DFT results

When the strontium silver fluoride SrAg6F8 (R-3) (uniaxially strained by +1.5% along [1-100]) is calculated with PET-MAD-S 1.6 (machine-learned potential), the E(ε) − E(0) is 0.076 meV per atom and the uniaxial stress (tension positive) is 0.095 GPa.

When GaLiSSe (I212121) (-2% (010) biaxial strain) is calculated with HSE06 hybrid DFT (remark: doubtful: two programs disagree under PBEsol), the minimum first-shell distance around Ga is 2.287 Å.

When vanadium monoxide (P4/nmm) (applied [100]–[001] shear of +0.75%) is calculated with r2SCAN-L, the density of electronic states g(E) within roughly 0.2 eV on either side of the Fermi level is 0.714 states/eV per atom, the average band velocity magnitude at EF is 3.552 10⁵ m/s, the E(ε) − E(0) is -0.065 meV per atom and the shearing stress is -0.090 GPa.

When the barium palladium tin silicide BaPdSnSi2 (I4mm) is calculated with DFT (PBEsol), the in-plane ρ0 × λ (⊥ c) is 13.31 10⁻¹⁶ Ω m², the out-of-plane (c-axis) ρλ product is 24.77 10⁻¹⁶ Ω m², the Poisson's ratio (Voigt–Reuss–Hill average) is 0.282, the polycrystalline longitudinal sound velocity is 4.596 km s⁻¹, the aggregate shear-wave velocity VS is 2.533 km s⁻¹ and the ΘD (elastic) is 301.0 K.

When TiTa7 intermetallic (P4/mmm) is calculated with HSE06 hybrid DFT, the cell volume per atom is 18.0 Å3/atom.

We ran HSE06 hybrid DFT on VCuAgSO3 (P1) and found that its density of electronic states g(E) within roughly 0.2 eV on either side of the Fermi level is 0.162 states/eV per atom.

We ran PET-OMat-S (machine-learned potential) on PdPt5Fe2 intermetallic (I4/mmm) (remark: not the ground state) and found that its lowest zone-center optical phonon frequency (negative if imaginary) is 53.10 1/cm.

We ran r2SCAN+D3(BJ) on the barium molybdenum oxide Ba3MoO6 (C2/m) (+1% (010) biaxial strain) and found that its εs is 34.8.